Within r²SCAN molecular dynamics, the recoil ejection of O from the surface of bare α-quartz SiO2(0001), closed by siloxane bridges (kick 25° from the outward normal at a random open azimuth to the O atom, which has 2 O-Si bonds to the surface and is outermost, 1.44 nm² cell at 0 K, one trajectory after a recoil of 11.57 eV) is found to have a net upward shift of the oxygen atom 5.47 fs into the trajectory of 0.56 Å, a net upward shift of the oxygen atom 11.01 fs into the trajectory of 1.02 Å, a net upward shift of the oxygen atom 20.35 fs into the trajectory of 1.52 Å, a net upward shift of the oxygen atom 33.13 fs into the trajectory of 2.00 Å, a net upward shift of the oxygen atom 50.49 fs into the trajectory of 2.56 Å and a net upward shift of the oxygen atom 66.17 fs into the trajectory of 3.05 Å.
Within LAK on r²SCAN geometries, an O atom (bonded to 2 In and 1 Ga; 3.26 Å from the defect) at an O vacancy (charge +2; the missing O was bonded to 2 In, 1 Ga and 1 Zn; nearest metals Ga at 2.0 Å, Zn at 2.0 Å, In at 2.2 Å, In at 2.7 Å and In at 2.8 Å) in reduced-density amorphous InGaZnO$_4$ (ρ = 5.53 g cm⁻³) (remark: such values missed their lab check; a learned potential made the glass) is found to have a ¹⁷O quadrupolar coupling constant C_Q of 4.48 MHz.